DFT results

Compound & System & Functional & Remark & Result \\
\hline
CH$_2$C(CH)O on the (0001) surface of ruthenium & - & rev-vdW-DF2 & - & shortest bond from adsorbate C to surface Ru 2.02 Å; shortest bond from adsorbate O to surface Ru 2.06 Å; longest C-H bond length within the adsorbate 1.13 Å; longest C-C bond length within the adsorbate 1.48 Å; C-O bond length within the adsorbate 1.33 Å \\
near-interface Si dangling bond with two C and one N back-bonds at nitrided SiO$_2$ on 4H-SiC(11-20) & 0.6 Å into the 4H-SiC from interface 2, total charge 0, reaction: Si-H + HF → Si-F + H2 & RPBE & one path at one site in one model; not checked against measurements & energy of the initial state relative to the neutral passivated site alone and HF in the gas 1.31 eV; energy of the transition state relative to the neutral passivated site alone and HF in the gas 2.43 eV; energy of the final state relative to the neutral passivated site alone and HF in the gas 0.55 eV; reaction energy from separated reactants to separated products -1.04 eV \\
H-Si(111) surface with each top Si atom singly terminated & etch step (*Si)SiH2(OH) + H2O(g) → *SiH + SiH2(OH)2(g) (H2O breaking the last Si-Si back bond), simulation box with 1.15 nm² in-plane area & RPBE//r2SCAN+rVV10 & r2SCAN+rVV10 missed its lab check on barriers & activation barrier (from the adsorbed state) 1.45 eV; transition-state energy (relative to the separated reactants) 1.31 eV; reverse barrier (from the adsorbed products) 2.06 eV \\
antipolar orthorhombic (Pbca) ZrO2 with Al on 3.12% of the cation sites, Gd on 3.12% of the cation sites and compensating vacancies on 1.56% of the O sites & stress-free, one quasi-random Zr30AlGdO63 cell & r2SCAN+rVV10 & - & mean Bader charge of Al 2.59 e; mean Bader charge of Zr 2.69 e; mean Bader charge of Gd 2.21 e; mean Bader charge of O -1.35 e \\
gas-phase dissociative electron attachment e⁻ + GeCl2(OEt) → GeCl2 + OEt⁻ & - & r2SCAN-D4//ωB97X-D3(BJ) & not checked against measurements & thermochemical threshold energy at 0 K 0.20 eV \\
amorphous Si$_3$N$_4$ (NH$_2$: 4.3 nm⁻², NH: 4.3 nm⁻²) & C atom (in C4F5; bonded to 2 C and F; C-C 1.33 to 1.43 Å, C-F 1.37 Å) of reacted hexafluorobutadiene (split into C4F5 (on N) and F (on Si)), surface coverage 0.86 nm⁻² & r2SCAN ΔSCF on r2SCAN+rVV10 geometries & not checked against measurements; one small patch, and a learned potential made the glass; the surface is metastable, as it has a lower form; other products may be lower; less sure, as electrons probably drifted into a level that the hole pulls down & core-level C 1s binding-energy shift (relative to C bonded to 2 C and F in gaseous C4F6) -2.69 eV; final-state (screening) part of the C 1s shift (relative to C bonded to 2 C and F in gaseous C4F6) -1.24 eV \\
amorphous 3:1:2 indium-gallium-zinc oxide & In atom (neighbours O at 2.08, 2.11, 2.13, 2.20 and 2.34 Å; H at 2.01 Å; nearest metal Zn at 3.12 Å; 2.01 Å from the defect) at an O vacancy holding two H (charge +1; as two H on metals; the missing O was bonded to 2 In, 1 Ga and 1 Zn; nearest metals In at 2.1 Å, In at 2.1 Å, Ga at 2.3 Å, Zn at 2.8 Å and Ga at 3.3 Å) & LAK on r2SCAN geometries & a learned potential made the glass; the isotropic part lacks core polarization; this form is never the stable one in HSE06 & isotropic ¹¹⁵In hyperfine coupling -60.8 MHz; principal ¹¹⁵In hyperfine value (smallest in size) -58.6 MHz; principal ¹¹⁵In hyperfine value (middle in size) -61.1 MHz; principal ¹¹⁵In hyperfine value (largest in size) -62.7 MHz \\
polar orthorhombic (Pca21) Hf$_{0.5}$Zr$_{0.5}$O$_2$ with Sr on 3.12% of the cation sites and compensating vacancies on 1.56% of the O sites & zero pressure, one Zr$_{16}$Hf$_{15}$SrO$_{63}$ SQS & LDA & not checked against measurements & Hill bulk modulus 220 GPa; Hill shear modulus 107 GPa \\
a-InGaZnO$_4$ cooled at a rate of 3 × 10¹² K/s & In atom (bonded to 5 O; to 6 O without the defect; 2.69 Å from the defect) at an O vacancy holding one H (charge +1; as H on metal; the missing O was bonded to 3 In and 1 Zn; nearest metals Zn at 2.0 Å, In at 2.0 Å, In at 2.7 Å, In at 3.1 Å and Ga at 3.3 Å) & LAK on r2SCAN geometries & such values missed their lab check, which had only other elements; a learned potential made the glass & quadrupole coupling C_Q of ¹¹⁵In -130 MHz \\
amorphous Al$_2$O$_3$ with 7.2 OH groups/nm² & Hf atom (in Cl3Hf; bonded to 3 Cl, and to 3 O of the surface) of the adsorbed product of the step O-H* + HfCl4 → O-HfCl3* + HCl, surface coverage 0.90 nm⁻² & HSE06 ΔSCF on r2SCAN+rVV10 geometries & its lab check passed, but had no case like this; one small patch, and a learned potential made the glass; the surface is metastable, as it has a lower form; its calibration, in a metal, may not carry over; the product may have lower forms; less sure for a transition metal in a compound & core-level Hf 4f7/2 binding energy (from the vacuum level of the adsorbate-free surface, calibrated to one measured line) 22.23 eV \\
Si(CH$_3$)$_3$(OC(CH$_3$)(CHC(CH$_3$)(O)))* on Co(0001) & - & rev-vdW-DF2 & - & zero-point energy change on adsorption -0.03 eV; net Bader charge on the adsorbate -0.77 e; work function change on adsorption (one adsorbate per 1.33 nm²) -1.21 eV; highest harmonic wavenumber of the adsorbate 3032 cm-1 \\
gaseous InH2(SiMe3) & name: dihydrido(trimethylsilyl)indium & ωB97X-D3(BJ) & - & Hirshfeld charge on the In atom 0.35 e; Hirshfeld charge on each lone H on the central In -0.17 e; Hirshfeld charge on the trimethylsilyl ligand -0.02 e \\
atomic O adsorbed on Si-terminated CoSi2(111) precovered with 16.1 Si per nm² & slab area 1.12 × 10⁻¹⁴ cm² per cell & optB88-vdW//rev-vdW-DF2 & the same calculation in rev-vdW-DF2 missed its lab check on clean surfaces & formation energy (against H2O(g) and H2(g)) -0.41 eV; change in adsorption energy from the clean surface (positive if weaker) -0.17 eV \\
CH$_2$CH* -> CH$_2$C* + H* on RhSi(011) with the MnP structure, Si-terminated, in the b < a < c setting & - & r2SCAN+rVV10//rev-vdW-DF2 & not checked against measurements & reaction energy (each species adsorbed separately) 0.47 eV \\
α-quartz SiO$_2$(0001) surface with a geminal silanol density of 9.7 nm⁻² & ordered monolayer of the aminosilane C16H37NSi (O-H* + R-SiMe2(NMe2) → O-SiMe2R* + HNMe2, R = dodecyl), molecules packed at 3.25 per nm², 2 to a cell & r2SCAN+rVV10 on rev-vdW-DF2 geometries & this kind of calculation missed its lab check; such changes were mostly too negative & change in work function on coating (the step in the vacuum level, with no band bending) -1.35 eV \\
polar o-ZrO$_2$ with 3.12% of the cations replaced by Ge & zero pressure, one Zr$_{31}$GeO$_{64}$ SQS & GGA-PBEsol & not checked against measurements & Hill bulk modulus 199 GPa; Hill shear modulus 98 GPa \\
the reaction SiF3CH3* → CH3* + SiF3* on Si-terminated Mo3Si(110) & - & RPBE//rev-vdW-DF2 & not checked against measurements & reaction energy (each species adsorbed separately) -0.08 eV \\
IrOBr$_3$ + Br⁺ + 2e⁻ channel in the electron ionization of gas-phase IrOBr$_4$ & - & B2GP-PLYP-D3(BJ)//ωB97X-D3(BJ) & not checked against measurements & thermochemical threshold energy at 0 K 12.52 eV \\
C in place of one Mo atom in the top plane of the Mo(100) surface & C relaxes off the site & BEEF-vdW on rescaled rev-vdW-DF2 geometries & the same calculation in rev-vdW-DF2 missed its lab check on pure metals; metastable, as the impurity lies lower away from the site & substitution energy (C taken from gaseous CH4 minus 2 H2, Mo returned to solid Mo) 1.01 eV; segregation energy (from the like site 4.6 Å deep, negative if this site is favored) -2.86 eV \\
formation of the C$_2$H$_4$⁺/TaCl$_5$⁻ ion pair in electron collisions with free TaCl$_5$(C$_2$H$_4$) molecules & - & ωB97M-V//ωB97X-D3(BJ) & not checked against measurements & thermochemical threshold energy at 0 K 7.81 eV \\
wurtzite-type ZnO with lithium substituted on 16.7% and yttrium on 16.7% of the cation sites & zero pressure, one Zn$_{32}$Li$_8$Y$_8$O$_{48}$ SQS & r²SCAN & not checked against measurements & longitudinal sound speed along c at open circuit 5.85 km/s \\
amorphous indium gallium oxide with an atomic In:Ga ratio of 1:1 & O atom (bonded to 1 In and 2 Ga at 1.85 to 2.11 Å), melt-quench model no. 4, without defects & LAK on r2SCAN geometries & such values missed their lab check; a learned potential made the glass & quadrupole coupling C_Q of ¹⁷O 5.35 MHz \\
amorphous Ta$_2$O$_5$ with 4.7 OH/nm² & reaction [C5H7O2]* + MoCl5 → Cl* + [C5H7O2]MoCl4* at a full inhibitor layer of acetylacetone (enol) (bound by Hacac + OH* → C5H7O2* + H2O; 3.1 per nm²), 1.27 nm² of surface per supercell & r2SCAN+rVV10 & an unconfirmed saddle; one patch of a glass that a learned potential made; the slab has a lower form & reacting Mo-O distance at the transition state 2.89 Å; reacting Cl-Ta distance at the transition state 3.00 Å; reacting Mo-Cl distance at the transition state 2.35 Å; reacting O-Ta distance at the transition state 2.13 Å \\
elementary step CHCHCHC(C)CH* → CHCHCH* + CHCC* on Ni-terminated δ-phase Ni$_2$Si(100) (b < a < c setting) & - & rev-vdW-DF2 & not checked against measurements & reaction energy (each species adsorbed separately) 0.38 eV \\
bare hexagonal La2O3(0001) & N atom (in C6H18HfN3; bonded to 2 C and Hf, and to La of the surface) of the adsorbed product of the step Hf(NMe2)4 → Hf(NMe2)3* + NMe2*, coverage 0.83 per nm² & HSE06 ΔSCF on r2SCAN+rVV10 geometries & not checked against measurements; the product may have lower forms; a little less sure, as it converged slowly & core-level N 1s binding-energy shift (relative to N bonded to 2 C and Hf in gaseous Hf(NMe2)4) -0.87 eV \\
surface-bound WF$_6$ on silicon-terminated tetragonal WSi$_2$(112) & - & RPBE//rev-vdW-DF2 & the same calculation in rev-vdW-DF2 missed its lab check & adsorption energy (negative if bound) -0.26 eV; formation energy (against W(s), HF(g) and H2(g)) -2.75 eV \\
gallium arsenide & gallium-site beryllium (BeGa), charge state -1 & GGA-PBEsol & - & on-site force constant of Be (in any direction) 7.1 eV/Å² \\
the gas-phase ion-pair formation e⁻ + Mo(SiH3)F5 → Mo(SiH3)F4⁺ (rearranged) + F⁻ + e⁻ & - & PBE0-D3(BJ)//ωB97X-D3(BJ) & not checked against measurements & thermochemical threshold energy at 0 K 7.75 eV \\
t-zirconia & interstitial potassium (K$_{i}$) & HSE & - & distance from the K atom to its nearest neighbour, O (charge +1) 2.32 Å; distance from the K atom to its nearest neighbour, O (charge 0) 2.33 Å \\
amorphous HfO$_2$ with 6.7 OH/nm² & reaction OH* + PhSH → SPh* + H2O (PhSH = benzenethiol), 1.19 nm² of surface per supercell & optB88-vdW//r2SCAN+rVV10 & not checked against measurements; one patch of a glass that a learned potential made & reaction energy (from the separated reactants to the adsorbed products) -1.01 eV; reaction energy (from the separated reactants to the separated products) 0.73 eV; reaction energy (from the separated reactants to the separated products, with the surface annealed) 0.49 eV; desorption energy of the gaseous product 1.74 eV \\
gaseous IrCl2Br2⁻ & triplet, anion of: dibromodichloroiridium & ωB97X-D3(BJ) & - & Hirshfeld charge on the Ir atom 0.15 e; Hirshfeld charge on each Cl atom -0.29 e; Hirshfeld charge on each Br atom -0.28 e; Hirshfeld spin population on the Ir atom 1.51; Hirshfeld spin population on each Cl atom 0.12; Hirshfeld spin population on each Br atom 0.13 \\
La_i in amorphous Al$_2$SiO$_5$ & average of the lowest-energy sites of the cells & PBEsol on r2SCAN geometries & not checked against measurements; a learned potential made the glass; a charge between them is left out, as it didn't stay on the guest & transition level above valence band (+3/+1) 2.83 eV \\